Simulation summary

TiPO4 in Cmcm, +0.5% biaxial strain in the (010) plane | r²SCAN (remark: doubtful) | density of states N(E) averaged over approximately EF ± 0.4 eV 0.211 states/eV per atom
CaO, +1% equibiaxial strain in (001) | PBE | elastic strain energy 1.714 meV per atom | half-trace of the in-plane stress tensor (compression negative) 2.127 GPa
ZrHfO4 in P21/m, on the lattice of ZrTiO4 | PBE | calculated energy band gap 4.61 eV
Ti2Ta2NbCo5 in P4/mmm, +3% equibiaxial strain in (110) | PBE (remark: doubtful) | elastic strain energy 10.88 meV per atom
In2AlN3 in Cmc2_1, +1% equibiaxial strain in (001) | PBE | distance from Al to its farthest first-shell neighbor 1.987 angstrom | out-of-plane strain ε⊥ for the (001) orientation -0.673 %
Sn2PbSeTe2 in P2_1/m | GLLB-SC (remark: doubtful) | average electron effective mass 0.14 m₀
Na2BiSbTe4 in C2/m | PBEsol | density ρ 5.853 g/cm3 | average nearest-neighbor distance 3.109 angstrom | cell length a 15.24 angstrom | unit-cell parameter b 4.401 angstrom | lattice constant c 7.611 angstrom | conventional unit cell angle β 99.55 degrees
cubic BaSnO3 | LDA | density ρ 7.327 g/cm3 | average nearest-neighbor distance 2.220 angstrom | cell length a 4.100 angstrom | average Sn-site bond length (6 nearest neighbors) 2.050 angstrom; vs measured: density 7.23 g/cm³ (cubic, calculated from lattice constant), a = 4.1 Å (perovskite)